{"compound": "Cd6SSeTe4", "space_group": "P3m1", "method": "Stillinger-Weber (force field)", "lowest optical phonon at the zone centre (negative if imaginary) [cm⁻¹]": 27.95}
{"compound": "NiCo4RuNb4", "space_group": "P4/mmm", "method": "LDA", "remark": "doubtful", "magnetic moment [μB/atom]": 0.14}
{"compound": "FeMn", "space_group": "R-3m", "method": "MACE-MPA-0 (machine-learned potential)", "remark": "not the ground state", "energy relative to the Pmma structure [meV/atom]": 72.51}
{"compound": "Nd2Co2Al", "space_group": "Immm", "system": "at 10 GPa", "method": "SOGGA", "spin polarisation near the Fermi level [%]": 76.37, "largest spin moment on one atom [μB]": 2.924}
{"compound": "Hg2U", "space_group": "P6/mmm", "system": "biaxially strained by +2.4% in the (0001) plane", "method": "PBEsol", "lowest optical phonon at the zone centre (negative if imaginary) [cm⁻¹]": 49.27}
{"compound": "Au2LaSbAs", "space_group": "P4/nmm", "method": "PET-OMat-S (machine-learned potential)", "lowest optical phonon at the zone centre (negative if imaginary) [cm⁻¹]": -32.20}
{"compound": "PdAg2Cu3Sn6", "space_group": "P3m1", "system": "+2% uniaxial strain along [0001]", "method": "SCAN+rVV10", "calculated band gap [eV]": 0.00}
{"compound": "C8H20AsLiO4", "space_group": "C2/c", "system": "pressure: 3 GPa", "method": "r²SCAN+D3(BJ)", "volume [Å³/atom]": 7.5}
{"compound": "Co6Ti4ScMg", "space_group": "I4/mmm", "method": "r2SCAN", "magnetic moment [μB/atom]": 0.26}
{"compound": "LaLuO3", "space_group": "P3m1", "system": "+1.6% biaxial strain in the (11-20) plane, other dimensions held", "method": "r2SCAN", "electron effective mass [m_e]": 1.12}
{"compound": "In2AsPS6", "space_group": "Pmmm", "method": "optPBE-vdW", "hole mass (harmonic mean over directions) [m_e]": 1.068, "energy relative to the Imm2 order [meV/atom]": 0.083}
{"compound": "SiPd2", "space_group": "I4/mmm", "system": "+3.38% shear, axes [100] and [001]", "measured": "unstrained SiPd2 (P-62m): band gap = 0 eV (a metal, no gap)", "method": "HSE06", "calculated band gap [eV]": 0.00}
{"compound": "NiPt2Ti3Si3", "space_group": "Cm", "method": "vdW-DF2", "remark": "doubtful: it includes the strain energy of another functional's geometry", "energy relative to the Imm2 order [meV/atom]": 1.792}
{"compound": "Ni2Nb5", "space_group": "I4/mmm", "method": "r2SCAN", "density of states within about 0.2 eV of the Fermi level [states/eV per atom]": 0.984}
{"compound": "InRu4Zr5", "space_group": "P4/mmm", "system": "uniaxial [100] strain of -1.2%", "method": "PET-OMAD-S (machine-learned potential)", "energy relative to the unstrained cell [meV/atom]": 1.817, "uniaxial stress, positive in tension [GPa]": -2.741}
{"compound": "BiNaKFr", "space_group": "P-3m1", "system": "same cell size and shape as FrKNaSb", "method": "PET-MAD-S 1.6 (machine-learned potential)", "bulk modulus [GPa]": 12}